Computed values

[scalar-relativistic Hartree-Fock] single gas-phase pair of neutral He and I atoms, lowest state found, E(AB) − E(A) − E(B) (remark: not checked against measurements): interaction energy (0.8 Å apart) = 64.13 eV, interaction energy (0.9 Å apart) = 41.33 eV, interaction energy (1 Å apart) = 27.42 eV, interaction energy (1.1 Å apart) = 18.79 eV, interaction energy (1.2 Å apart) = 13.24 eV, interaction energy (1.3 Å apart) = 9.532 eV
[transition-state theory on rev-vdW-DF2//r²SCAN+rVV10] a-SiO2 (4.1 OH/nm²), tris(acetylacetonato)ruthenium adsorbed on a full inhibitor layer of acetic acid (bound by AcOH + OH* → C2H3O2* + H2O; 3.4 per nm²), at a gas pressure of 10 Pa, in a 1.45 nm² simulation cell (remark: not checked against measurements; crowded by its periodic images; one patch of a glass that a learned potential made; the slab has a lower form; with estimated vibrations): log10 of the equilibrium fractional coverage by the intact molecule, ignoring reactions (250 °C) = -5.9